First-principles data

r²SCAN gives the (211) surface of TiVW$_2$ (#225) a surface formation energy of 2.97 J/m².
r²SCAN gives the (310) surface of cubic SrNbO$_3$ a surface formation energy of 1.33 J/m².